DFT results

compound & theory & preferred charge state when the Fermi level lies at the middle of the band gap [e] \\
\hline
free-standing 2H-WSe2 monolayer with an adsorbed Zn atom & r2SCAN+rVV10 & 0.00 \\